Computed values

crystal; space group; theory; result
Rh3PdZn4; I4/mmm; r²SCAN; "imaginary dielectric function ε2 (interband only) at 0.5 eV 51; imaginary dielectric function ε2 (interband only) at 0.75 eV 23; imaginary dielectric function ε2 (interband only) at 1 eV 18; imaginary dielectric function ε2 (interband only) at 1.25 eV 15; imaginary dielectric function ε2 (interband only) at 1.5 eV 14; imaginary dielectric function ε2 (interband only) at 2 eV 16"
Sc2CuAg; Fm-3m; r²SCAN; "mean atoms-in-molecules (AIM) basin volume for Sc 11.9 Å^3; mean atoms-in-molecules (AIM) basin volume for Cu 23.2 Å^3; mean atoms-in-molecules (AIM) basin volume for Ag 27.1 Å^3"
Ba2La2CoW2O12; R-3m; r²SCAN+U; "band gap pressure coefficient -16.3 meV/GPa; calculated slope of Eg versus the natural logarithm of volume 1.99 eV; calculated volume deformation potential of the minimum direct band gap 1.76 eV; d ln M/d ln V -0.02; inverse volume compressibility 122 GPa"
GdCu(SeO3)2Cl; P-1; r²SCAN; "E above hull 2 meV per atom; cohesive energy Ec 4.40 eV/atom; calculated density 5.01 g/cc"
Zr3NiIrCuAl3; P-6; r²SCAN; "unscreened Drude plasma frequency ħω_p 3.02 eV; minimum unscreened ħω_p over polarizations 0.95 eV; lowest plasmon excitation energy 16.86 eV; plasmonic figure of merit −ε′/ε″ at 633 nm 0.06; solar energy absorption of an opaque layer 41 %; visible light transmittance of a 10 nm film 19 %"
HfNbZn4; F-43m; r²SCAN; "plasma energy ħω_p 2.65 eV; rms Fermi velocity ⟨v_F²⟩^(1/2) 2.76 ×10⁵ m/s; electrical resistivity times electron MFP 21.4 ×10⁻¹⁶ Ω m²"
C14H13BrN2OS; P-1; r²SCAN+rVV10; "EFG tensor eigenvalue Vzz for O -16.4 ×10²¹ V/m²; O quadrupolar asymmetry parameter ηQ 0.05; O quadrupolar coupling constant CQ (absolute value) 10.2 MHz; highest O NQR frequency 3.05 MHz; EFG tensor eigenvalue Vzz for S 20.4 ×10²¹ V/m²; S quadrupolar asymmetry parameter ηQ 0.63"
MoAl3; C2/m; r²SCAN; "elastic stiffness constant C11 308 GPa; elastic stiffness constant C12 107 GPa; elastic stiffness constant C13 45.4 GPa; elastic stiffness constant C22 251 GPa; elastic stiffness constant C23 89.4 GPa; elastic stiffness constant C33 289 GPa"
CaCuW2O8; P-1; r²SCAN+U; ⟨μ_spin(Cu)⟩ including induced moments 1 μ_B
NiTeO4; Imma; HSE; maximum absolute site-projected moment within Ni spheres 1.70 μ_B
La12Ni2Ir5; C2/m; r²SCAN; "Fermi-level DOS projected onto La 5d orbitals (per eV per La atom) 0.81; Fermi-level DOS projected onto La 4f orbitals (per eV per La atom) 0.078; Fermi-level DOS projected onto Ni 3d orbitals (per eV per Ni atom) 0.21; Fermi-level DOS projected onto Ir 5d orbitals (per eV per Ir atom) 0.19"
Nb2RuPdSn2; I-42d; r²SCAN + SOC; "valence-band spin splitting 26 meV; conduction-band spin splitting 15 meV"